Calculated properties

Within DFT (r2SCAN), Ag₂MgGeS₄ [#31] is found to have a hole effective mass along the a axis of 0.48 m_0, a c-axis hole mass mh,c of 2.6 m_0 and a hole eff. mass (b direction) of 4.0 m_0.